## tetragonal BaTiO$_{3}$, erbium at the barium position (Er$_\text{Ba}$)
DFT (r2SCAN) results
remark: the perfect host is probably unstable at 0 K
shortest Er–O bond length, q = +1: 2.25 Å
displacement of Er from the lattice site in charge state +1: 0.60 Å

## clean (100) facet of the cubic polymorph of TaN (distorted structure), surface Ta atom (bonded to 5 N, and to S of the adsorbate; 0.1 Å below the adsorbate-free surface's top heavy atom) beside reacted SF4 (split into S (on Ta) and 4 × F (on Ta)), adsorbate coverage of 0.65 per nm²
PBEsol ΔSCF on r2SCAN+rVV10 geometries results
remark: its lab check passed, but had no case like this; the thin slab distorts; the surface is metastable, as it has a lower form; the slab is probably too thin, so it may be 0.4 eV off; its calibration, in a metal, may not carry over; other products may be lower
Ta 4f7/2 binding energy (referenced to the Fermi level, calibrated to one measured line): 24.17 eV

## GaP, nitrogen at the phosphorus position neighboring interstitial hydrogen (N$_\text{P}$–H$_\text{i}$), charge -1, atom: P with 4 Ga at 2.33 to 2.41 Å, 2.8 Å from the defect
r2SCAN ΔSCF results
remark: such values missed their lab check, which had only other elements; one k-point can split like atoms by about 0.3 eV
ΔE$_{B}$(P 2p) relative to the perfect crystal: -0.47 eV
initial-state term of ΔE$_{B}$(P 2p) (defective minus perfect crystal): -0.44 eV
core-hole screening component of the phosphorus 2p XPS chemical shift vs. the defect-free crystal: -0.03 eV

## clean Mo(110), O atom (bonded to C, and to 2 Mo of the surface) of intact adsorbed HCHO, adsorbate coverage of 0.89 per nm²
r2SCAN ΔSCF on r2SCAN+rVV10 geometries results
remark: not checked against measurements
O 1s BE shift (after adding the work function of the surface without adsorbates, reference: O attached to C in HCHO vapor): -3.61 eV
O 1s BE shift, initial-state part (adsorbate-free surface WF added, reference: O bonded to C in gas-phase HCHO): 1.04 eV
electronic relaxation part of the work-function-corrected oxygen 1s XPS shift vs. O attached to C in HCHO vapour (Φ of the adsorbate-free surface added): -4.65 eV

## clean W(110), ordered monolayer of the carboxylic acid C12H25NO2 (R-COOH → RCOO* + ½ H2, R = 11-aminoundecyl)
optB88-vdW on rev-vdW-DF2 geometries results
remark: this kind of calculation missed its lab check; at one density or more, a carboxylate has bent over, and binds through its carbon too
optimal packing density among 3.54, 4.04 and 4.72 (lowest energy per molecule): 3.54 molecules/nm²

## hydroxylated α-cristobalite SiO$_{2}$(101) with 4.9 single silanols per nm², reaction O-MoCl4* + H2O2 → O-MoCl3(OOH)* + HCl (co-reactant's ligand exchange; following O-H* + MoCl5 → O-MoCl4* + HCl; the grafted Mo is bonded to one O of the surface), 1.63 nm² surface cell
HSE06-D3(BJ)//r2SCAN+rVV10 with a CCSD(T) cluster correction results
remark: not checked against measurements
reactant adsorption energy (negative if bound): -1.02 eV

## shorted parallel-plate capacitor made of (0001)-oriented WZ Al$_{0.86}$B$_{0.14}$N and (111)-oriented, silicon-terminated CoSi$_{2}$ electrodes, film 8 cation layers thick, zigzag-chain ordering of the rarer cation, CaF2-type CoSi$_{2}$ coherently strained to the film, abrupt monodomain model
PBEsol with a finer k-mesh on r2SCAN+rVV10 geometries results
remark: the same calculation in r2SCAN+rVV10 missed its lab check; the electrode is strained by up to 7.1%; an electrode reconstructed; includes any change in the interface's bonding
electron barrier change ΔΦ$_{n}$ upon polarization switching (away from the electrode minus toward it): -0.24 eV

## reaction of H$_{2}$SO$_{4}$ with Ti(OH)$_{3}$–OTi(OH)$_{3}$ (model compound for TiO$_{2}$) that cleaves the Ti–O linkage in aqueous solution, via initial addition of the incoming ligand to the metal, 1 M etchant as a preformed complex, 3 added explicit waters
PBE0-D3(BJ)/SMD//B3LYP-D4 results
remark: this method missed its lab check; the change with temperature is unreliable; the metal has fewer neighbors than in many solids, so may react far more easily than its film; the metal may hold too few waters; ωB97M-V's barriers on metals are below measured ones; forms with a further bridge, which can be much lower, were left out
log10 k (Eyring, per bond, k in s⁻¹, 80 °C, 1 M preassociated etchant): 6.5
log10 k (Eyring, per bond, k in s⁻¹, 160 °C, 1 M preassociated etchant): 7.4

## AlN(10-10), with one NH2 on each top Al and one H on each top N, band of the scissor of NH2 bonded to Hf (mixed with the scissor of NH2 bonded to Al; 3 modes per cell) at the reacting site before the step N-H* + N-Hf(NH2)3* → (N)2Hf(NH2)2* + NH3 (earlier: HfCl4 binds at N-H and loses Cl as HCl, then NH3 replaces the grafted group's Cl with NH2, releasing HCl (three times)), 0.9 nm² cell
rev-vdW-DF2 results
remark: not checked against measurements
per-cell infrared absorption intensity for light polarized normal to the surface: 31 km/mol

## Al(C2H5)3 adsorbed on Al-terminated RuAl(100) precovered with 2.5 (EtCp) per nm², 1.61 nm² cell
rev-vdW-DF2 results
remark: this method missed its lab check on clean surfaces; the clean surface's cell may differ in width; it binds differently on the clean surface
adsorption energy difference from the bare surface (positive if weaker): 0.90 eV

## Ta2AlC (space group P63/mmc), Re on Al's site
DFT (r2SCAN) results
Re magnetic moment: 0 μ_B
relaxation volume: 1.4 Å^3
minimum Re-Ta distance: 2.84 Å
minimum Re-Al distance: 2.98 Å

## In-Ga-O in the amorphous phase (In:Ga at. ratio 1:2), Ga atom (bonded to 4 O and 1 H; to 5 O without the defect; 1.87 Å from the defect) at an O vacancy holding one H (charge +1; as H on metal; the missing O was bonded to 1 In and 3 Ga; nearest metals Ga at 1.9 Å, Ga at 1.9 Å, Ga at 2.2 Å, In at 2.3 Å and Ga at 3.4 Å)
DFT (r2SCAN) results
remark: such values missed their lab check; a learned potential made the glass
C_Q (e²qQ/h) of ⁷¹Ga: -16.8 MHz
quadrupolar asymmetry: 0.47

## reaction Ti(N(CH3)2)4* → Ti(CH3NCH2)(N(CH3)2)3* + H* on Si-terminated C54-TiSi2(111) precovered with 5.5 I per nm², surface cell area 1.82 nm²
harmonic transition-state theory on r2SCAN+rVV10//rev-vdW-DF2 results
remark: the same calculation in rev-vdW-DF2 missed its lab check on clean surfaces' barriers; the barrier may be too high, as the path starts above the reactants' lowest state; may be too fast, as any rise to the separated fragments isn't counted
log10(k$_{f}$/s⁻¹) at 200 °C: 5.1
log10(k$_{f}$/s⁻¹) at 300 °C: 6.3
log10(k$_{f}$/s⁻¹) at 400 °C: 7.2

## WSe$_{2}$, primary W recoil, 2H polytype, bonded to 6 Se, 150-atom supercell at 0 K, r2SCAN+rVV10 lattice, recoil along [-1 0.52 0.48 0.11], 36° off a bond direction, passing 0.9 Å from the W atom 3.2 Å ahead, single trajectory at 51.4 eV recoil
PBEsol on r2SCAN geometries results
remark: not checked against measurements
excess potential energy ΔE$_{pot}$ over the pristine lattice at the trajectory's highest-energy snapshot: 36.25 eV

## Al(CH$_{3}$)$_{3}$ adsorbed on the Rh(111) surface with 1.3 preadsorbed acetylacetonate ligands per nm², 1.57 nm² cell, acac: acetylacetonate
rev-vdW-DF2 results
total net Bader charge summed over the adsorbate atoms: 0.80 e
work-function difference between the surface with and without the adsorbate: -0.23 eV
highest harmonic vibrational frequency of the adsorbate: 3016 1/cm

## Ir(111) with one fcc-bound O atom per four top-layer Ir atoms (2×2 periodicity), Cl atom (in Cl4Ta; bonded to Ta) of reacted TaCl5 (split into Cl4Ta (on Ir and O) and Cl (on Ir)), adsorbate coverage of 0.98 per nm²
PBEsol ΔSCF on r2SCAN+rVV10 geometries results
remark: not checked against measurements; other products may be lower
ΔE$_{B}$(Cl 2p3/2) + Φ(adsorbate-free surface), relative to the average over 5 Cl bonded to Ta in gaseous TaCl$_{5}$: -2.20 eV

## In-Ga-Zn oxide (amorphous, 1:3:6 metal atomic ratio), 21 non-hydroxyl O atoms (those within 4 Å of the defect) at an O vacancy holding two H (charge +2; as one H on metal and a hydroxyl; the missing O was bonded to 2 Ga and 1 Zn; nearest metals Ga at 1.8 Å, Ga at 1.9 Å, Zn at 2.6 Å, Zn at 3.2 Å and Ga at 3.4 Å)
DFT (r2SCAN) results
remark: not checked against measurements; a learned potential made the glass; without the cell's charged background, about 0.2 eV higher per unit of positive charge
initial-state contribution to the mean oxygen 1s binding-energy shift from the same atoms in the absence of the defect: 0.20 eV

## an extra Rh atom in hydrogenated amorphous carbon (a-C:H) with 36% H, charge 0, mean over cells
DD-PBE0 on r2SCAN geometries results
remark: not checked against measurements; the glass is a bond-switching model
E$_{m}$ (10 Å, from lowest-energy site): 2.56 eV

## amorphous HfO2 with 6.7 OH per nm², C atom (bonded to 2 H and 2 F) of intact adsorbed CH2F2, coverage 0.84 per nm²
PBEsol ΔSCF on r2SCAN+rVV10 geometries results
remark: not checked against measurements; one small patch, and a learned potential made the glass; less sure, as electrons probably drifted into a level that the hole pulls down
C 1s CLS (reference: C bonded to 2 H and 2 F in CH$_{2}$F$_{2}$ gas): -1.58 eV

## amorphous Al2O3 on amorphous InGaZn4O7, O atom (bonded to 2 Al at 1.75 to 1.84 Å and 2 Zn at 2.01 to 2.12 Å; 0.1 Å into the amorphous Al2O3 from the interface) in a stack
HSE06 ΔSCF results
remark: atoms' shifts narrowly missed their lab check; one small model of the interface
O 1s core-level shift with respect to the mean binding energy in the a-Al$_{2}$O$_{3}$ interior: -0.05 eV

## step SiH$_{3}$Cl* → SiH$_{3}$* + Cl* on EtCp-precovered NiSi(111) (Ni/Si termination, 1.9 EtCp nm⁻²), surface cell area 1.54 nm²
harmonic transition-state theory on RPBE//rev-vdW-DF2 results
log10 of the backward rate constant in site⁻¹ s⁻¹ at 300 °C and unit coverages: -2.4
log10 of the reactive sticking probability at 300 °C, assuming no blocking by the layer: -8.3

## CH$_{3}$OH* → CH$_{2}$OH* + H* on Ru(0001) precovered with 5.9 Cl/nm², surface cell area 1.02 nm²
optB88-vdW//rev-vdW-DF2 results
remark: not checked against measurements
reaction energy relative to isolated adsorbed species, without coadsorbate interactions: 0.31 eV

## aqueous-phase scission of the zirconium–oxygen bond in Zr(OH)$_{3}$-OZr(OH)$_{3}$ (a molecular model for ZrO$_{2}$) by the F⁻ ion, 4 added explicit waters, c(etchant) = 1 mol/L, via initial addition of the new group to the metal
ωB97M-V/SMD//B3LYP-D4 results
remark: this method missed its lab check; includes the metal's uptake of water; the metal may hold too few waters; forms with a further bridge, which can be much lower, were left out
G$_{rel}$ of the reactant complex (RC) at 25 °C, with the infinitely separated reactants set to zero: -77.6 kJ mol⁻¹
ΔG‡(TS1) vs. separated reactants (Zr–F formation, 25 °C): -51.5 kJ mol⁻¹
G$_{rel}$ of the intermediate after coordination of a new non-water ligand to the metal and before bond cleavage (25 °C, reference: separated reactants): -119.7 kJ mol⁻¹
Gibbs free energy of TS2 (Zr–O bond cleavage) relative to the separated reactants at 25 °C: -67.6 kJ mol⁻¹
G(product complex) − G(separated reactants) at 25 °C: -95.2 kJ mol⁻¹

## In-Ga-Zn oxide (amorphous, 1:2:1 metal atomic ratio), O atom (bonded to 2 Ga and 1 Zn; 2.97 Å from the defect) at interstitial H (charge -1; as H on metal; nearest metals In at 1.7 Å, Ga at 1.8 Å, Ga at 2.5 Å, Zn at 3.1 Å and Ga at 3.4 Å)
DFT (r2SCAN) results
remark: not checked against measurements; a learned potential made the glass; usually not the lowest form at this charge; includes a lasting rearrangement of the glass; without the cell's charged background, about 0.2 eV higher per unit of positive charge; with the core hole its sign may differ
O 1s XPS binding energy shift (initial-state approximation) referenced to the mean of all O sites in the defect-free film: 0.54 eV
defect-induced initial-state shift in the O 1s binding energy of the same atom: 0.09 eV

## low-density a-InGaZnO$_{4}$ model with ρ = 4.75 g·cm⁻³, O atom (of a hydroxyl; neighbours Ga at 1.87 Å (which has 4 O), Ga at 1.90 Å (4 O); H at 1.000 Å; 1.0 Å from the defect) at interstitial H (charge +1; as a hydroxyl; nearest metals Ga at 2.5 Å, Ga at 2.5 Å, Zn at 2.6 Å, In at 2.9 Å and In at 3.2 Å), broadening of 1 eV, energy axis shifted so the ZnO peak matches experiment
r2SCAN with half a core hole results
remark: such values missed their lab check; a learned potential made the glass; the structure isn't a minimum in HSE06
O K-edge onset energy (σ = 0.25 Mb): 535.02 eV
E$_{centroid}$ (O K-edge XAS, 528–548 eV): 540.66 eV
photon energy of the 1st of 2 absorption maxima at the oxygen K edge: 539.4 eV
absorption peak position E$_{peak}$ at the O K edge (peak 2 of 2): 541.1 eV

## In-Ga-Zn oxide (amorphous, 2:1:1 metal atomic ratio), O atom (bonded to 3 In and 1 Ga; 2.76 Å from the defect) at an O vacancy (charge +2; the missing O was bonded to 2 In and 1 Ga; nearest metals In at 2.0 Å, In at 2.3 Å, Ga at 2.5 Å, In at 3.1 Å and In at 3.4 Å)
LAK on r2SCAN geometries results
remark: such values missed their lab check; a learned potential made the glass; includes a lasting rearrangement of the glass
NQCC C_Q for ¹⁷O: -2.56 MHz

## reactant complex (RC) of the protolysis W(NH$_{2}$)$_{2}$Br$_{3}$(g) + NH$_{3}$(g) → W(NH$_{2}$)$_{3}$Br$_{2}$(g) + HBr(g), S = 1/2
ωB97X-D3(BJ) results
scissile W–Br bond distance: 2.50 Å
Mayer bond order of the reaction's scissile W–Br bond: 0.92
scissile H–N bond distance: 1.02 Å
Mayer bond order of the reaction's scissile H–N bond: 0.96
r_W–N (bond formed during the reaction): 2.28 Å
W-N MBO (bond formed on reaction): 0.47

## quartz-type GeO$_{2}$, interstitial gallium (Ga$_\text{i}$) diffusion, path: the lowest for long-range travel along one line, charge +3
hybrid DFT (HSE06) results
remark: not checked against measurements
barrier height for migration: 0.39 eV

## ScF3(100) at its sixfold site, ligand transfer F* + AlCl(CH3)2 → Cl* + AlF(CH3)2, which hands Cl to a top Sc atom (originally bonded to 6 F), 1.62 nm² cell
rev-vdW-DF2//r2SCAN+rVV10 results
remark: r2SCAN+rVV10 missed its lab check on barriers; a higher saddle may lie on the way; a lower path may exist
reaction barrier with respect to the adsorbed reactant: 0.58 eV
apparent activation barrier relative to the separated reactants: -1.35 eV
reverse barrier height referenced to the adsorbed products: 0.92 eV
overall barrier height with desorption, max(E$_{j}$ − E$_{i}$) for state j after state i: 2.16 eV

## the product complex of the gas-phase abstraction MoF6 + GeH3 → MoF5 + GeH3F, doublet
ωB97X-D3(BJ) results
scissile Mo–F bond distance: 2.19 Å
Mayer bond order of the reaction's scissile Mo–F bond: 0.27
r_Ge–F (bond formed during the reaction): 1.82 Å
Ge-F MBO (bond formed on reaction): 0.64

## NbAs (space group I4$_{1}$md), freestanding 2.95 nm (001) film, 20 atomic layers thick, inequivalent surfaces, Nb-terminated top covered by an ordered oxygen overlayer at 8.3 atoms nm⁻²
RPBE on rescaled r2SCAN geometries results
remark: this method missed its lab check on elements' work functions
work function Φ averaged over both faces: 5.02 eV

## complex of a Ga vacancy and 2 added H near the a-Al$_{2}$O$_{3}$/a-InGaZnO$_{4}$ interface, 2.2 Å from interface 1 on the amorphous InGaZnO$_{4}$ side
hybrid DFT (HSE06) results
remark: one site in one model; an unsure charge correction; the passivant doesn't stay bonded at the defect; includes a wider rearrangement of the stack; not checked against measurements
E$_{b}$ (positive = bound) vs. 2 isolated interstitial H atoms 4.7 Å into a-InGaZnO$_{4}$, E$_{F}$ at the CBM of a-InGaZnO$_{4}$: 1.03 eV